[transition-state theory on optB88-vdW//r2SCAN+rVV10 (no better than guessing on published processes)] TiN(111) with a full O layer on the sites of the next N layer and one third of the O terminated by H, versus amorphous SiO2 (4.1 OH/nm²), initial uptake of tricarbonyl(trimethylenemethane)ruthenium after the inhibitor butylphosphonic acid (100 Pa; a layer with a one-molecule gap in each cell wherever it stays), precursor at 10 Pa (remark: r2SCAN+rVV10 missed its lab check on sticking probabilities; first steps on ideal surfaces, not a film's selectivity; one patch of a glass that a learned potential made; the reference surface relaxed to a lower form; the slab has a lower form; this approach missed its lab check on selectivity; uptake on SiO2 may be too high; uptake on oxidised TiN is rough): log10(rate on oxidised TiN / rate on SiO2) at 150 °C = 1.9, log10(rate on oxidised TiN / rate on SiO2) at 250 °C = 1.6